With PBEsol+D3, we obtain for the (110) surface of zinc-blende ZnS in F-43m (3.9 Å film) an E_surf of 0.71 J m⁻².
With DFT (LDA), we obtain for the (11-20) ordered Cd₀.₅Hg₀.₅S₀.₅Te₀.₅ surface in R3m, No. 160 (8.7 Å film) an ionization potential (IP) of 5.59 eV.
Calculations on MgZn₅O₆ in P31m, No. 157 with DFT-PBE (remark: without LO-TO splitting) yield a maximum zone-center phonon frequency (no LO-TO splitting) of 518 cm⁻¹.
Calculations on CoNiGeSi in Pmm2, No. 25 with SevenNet-0 (machine-learned potential) yield an average volume per atom of 12.3 Å³ per atom.
Calculations on the (100) AuCuIn₄ surface in I422, No. 97 (6.8 Å film) with DFT-PBEsol yield an E_surf of 0.67 J m⁻².
With DFT-PBE, we obtain for the (010) CaMgF₄ surface in Cmmm, No. 65 (3.6 Å film) an E_surf of 0.66 J m⁻².
With DFT-PBE, we obtain for neutral Nᵢ in tantalum monocarbide (TaC) in I4/mmm, No. 139 (under -2% of biaxial strain in the (001) plane, 32-atom cell, from the pure elements) a formation energy E_f of 4.66 eV.
With PET-OMat-S (machine-learned potential), we obtain for a neutral As interstitial in Al2PAs in R3m (52-atom cell, from the pure elements) a formation energy E_f of 3.16 eV.
With DFT-PBEsol, we obtain for Ba_Cs in CsKSBr₃I₃ in R3m, No. 160 (1 in 4) a calculated widest DOS gap near the Fermi level E_F of 0.537 eV and a calculated energy gap between occupied and unoccupied states of 0.000 eV.
With SevenNet-l3i5 (machine-learned potential), we obtain for Ca4Zr4S7O5 in P1 a B_0 of 61 GPa.
Calculations on the (110) surface of zinc-blende InSb in F-43m (7.0 Å film) with DFT (LDA) yield an electron affinity (EA) of 4.56 eV. Measurements on it find an electron affinity of 4.59 eV (single crystal, (110) face, photoelectric threshold minus gap).
Calculations on a two-dimensional crystal of ScNbPS₂ in R3m, No. 160 (2 layers) with PBE+D3(BJ) yield a cleaving energy of 0.57 J m⁻².
Calculations on GaAlAs2 in Pmn21 with DFT-PBE yield an average volume per atom of 23.8 Å³ per atom.
With PBE+D3(BJ), we obtain for Cs2Au2I5Br in Fmm2 (remark: doubtful: it includes the strain energy of another functional's geometry) an alloy formation enthalpy from the I4/mmm parent compounds CsAuBr₃ and CsAuI₃ of 3.158 meV/atom.
Calculations on Au2Ag7InSn2 in Amm2 with DFT-PBEsol yield a density of states N(E) averaged over approximately E_F ± 0.4 eV of 0.287 states/eV per atom and an alloy formation enthalpy from the Amm2 parent compounds Au₂Ag₇Sn₃ and Au₂Ag₇In₃ of 4.941 meV/atom.
Calculations on neutral V_C in HfZr₃CN₃ in Amm2, No. 38 (32-atom cell, from the pure elements) with SevenNet-0 (machine-learned potential) yield a formation energy E_f of 1.92 eV.
Calculations on the (100) BaPtSi₃ surface in I4mm, No. 107 (8.8 Å film) with AM05 yield a density of states N(E) averaged over approximately E_F ± 0.2 eV of 0.411 states/eV per atom.
With PET-MAD-S 1.6 (machine-learned potential), we obtain for TiV₂H₄ in I4₁/a, No. 88 a B_0 of 145 GPa.
Calculations on the (100) surface plane of Sr-122 (SrFe₂As₂) in I4/mmm, No. 139 (4.0 Å film) with DFT-r2SCAN (remark: doubtful) yield an electron affinity (EA) of 4.34 eV.
With DFT-PBEsol, we obtain for neutral V_In (next to 3 As and 1 Sb) in ordered In₀.₄Al₀.₆As₀.₈Sb₀.₂ in R3m, No. 160 (30-atom cell, from the pure elements) a formation energy E_f of 2.95 eV.
With DFT-PBE, we obtain for ordered Cd₀.₂₅Zn₀.₇₅S in P3m1, No. 156 a cell parameter a of 3.920 angstrom and a unit-cell edge length c of 12.96 angstrom.
Calculations on the (001) surface of diamond-cubic Ge in Fd-3m (8.6 Å film, hydrogen-capped) with DFT-HSE06 yield an electron affinity (EA) of 3.41 eV.
Calculations on a two-dimensional crystal of WVS₄ in Pmmn, No. 59 (2 layers) with MACE-MPA-0 (machine-learned potential) (remark: doubtful: it includes the strain energy of another functional's geometry) yield a cleaving energy of -0.26 J m⁻².
Calculations on HfZr₃NbN₅ in Cm, No. 8 with DFT-PBE yield a density of states N(E) averaged over approximately E_F ± 0.4 eV of 0.326 states/eV per atom.
Calculations on neutral Ruᵢ in face-centered cubic ruthenium metal (27-atom cell, from the pure elements) with EAM (force field) yield a formation energy E_f of 4.29 eV.
With DFT-PBEsol, we obtain for pyrite-type platinum diphosphide a cell parameter a of 5.693 angstrom, a ρ of 9.253 g/cc, an avg. NN distance r_NN of 2.254 angstrom and a minimum distance between any two atoms of 2.187 angstrom. As measured, it has a = 5.694 Å (C2, powder, X-ray diffraction) and a density of 9.238 g/cm³ (300 K).
With DFT-PBEsol, we obtain for the (10-10) CdI2-type palladium ditelluride surface (7.0 Å film) an E_surf of 0.45 J m⁻².
Calculations on the (010) MnCoP surface in Pnma, No. 62 (5.1 Å film) with DFT-PBEsol yield an avg. NN distance r_NN of 2.210 angstrom, a film thickness t from the outermost nuclear positions of 3.524 angstrom and a minimum distance between any two atoms of 2.118 angstrom.
Calculations on the (001) surface of Pt2Mo-type VNi2 in Immm (11.1 Å film) with DFT-r2SCAN yield a density of states N(E) averaged over approximately E_F ± 0.2 eV of 1.123 states/eV per atom.
With DFT-PBE, we obtain for Co_Ni in NiIrGe in P4/nmm, No. 129 (25% Co) (remark: doubtful: the average over energy may be far from the value at the Fermi level itself, and can even change the other way) a density of states N(E) averaged over approximately E_F ± 0.4 eV of 0.820 states/eV per atom.
Calculations on the (010) IrCu₃Al₅ surface in Imm2, No. 44 (13.0 Å film) with DFT-PBE (remark: doubtful: it includes the strain energy of another functional's geometry) yield an E_surf of 1.12 J m⁻².
With DFT-PBE, we obtain for Nb_Ti (3-fold site) in α-titanium aluminum carbide 312 (16.7% Nb) a density of states N(E) averaged over approximately E_F ± 0.4 eV of 0.341 states/eV per atom.